Calculated properties

When a Co dopant on a Ni site (Co_Ni) in NiMg5 [#189] (1 out of 6) is calculated with DFT-HSE06, the substitution energy E_sub is 0.3 eV.
When a Cr dopant on a Ti site (Cr_Ti) in PdTiGe [#157] (1 out of 9) is calculated with r2SCAN+rVV10, the substitution energy E_sub is 1.6 eV.
When a Br dopant on a S site (Br_S) (next to 3 Nb) in PtNbS4 [#164] (1 out of 16) is calculated with r2SCAN+D3(BJ), the substitution energy E_sub is -0.3 eV.
We ran PET-OMAD-S (machine-learned potential) on a Zr dopant on a Ta site (Zr_Ta) in Ta2ScK3O9 [#164] (1 out of 6) and found that its substitution energy E_sub is 1.7 eV.
We ran DFT-r2SCAN on a Pb dopant on a Mo site (Pb_Mo) in MoW4 [#87] (1 out of 5) and found that its substitution energy E_sub is 3.3 eV.
We ran DFT-PBEsol on a Zn dopant on an Al site (Zn_Al) in AlAgZr2 [#123] (1 out of 8) and found that its substitution energy E_sub is 0.5 eV.
When a Cd dopant on an Au site (Cd_Au) in Zn2AuY3 [#164] (1 out of 6) is calculated with DFT-PBEsol, the substitution energy E_sub is 1.1 eV.
We ran DFT-r2SCAN on a Mn dopant on a Ti site (Mn_Ti) in beta-AuTi3 [#223] (1 out of 24) (remark: doubtful: the cells may be in different spin or electronic states, so their differences needn't come from the stated change) and found that its substitution energy E_sub is 0.0 eV.
We ran DFT-r2SCAN on a Sn dopant on a Zr site (Sn_Zr) (17-fold site) in Ga3Zr5O [#193] (1 out of 20) and found that its substitution energy E_sub is 1.9 eV.
When a Si dopant on a Ni site (Si_Ni) in β-nickel monoaluminide (1 out of 16) is calculated with DFT-PBEsol, the substitution energy E_sub is 2.0 eV.
We ran PET-OMat-S (machine-learned potential) on Cd substituting for Ga (site 2 of 3) in Ca2PtPd3Ga4 [C222] (1 in 12) and found that its substitution energy E_sub is 0.5 eV.
We ran PET-OMat-S (machine-learned potential) on Zn substituting for Ga in La2Ni2Ga [C2/c] (1 in 6) and found that its substitution energy E_sub is 0.6 eV.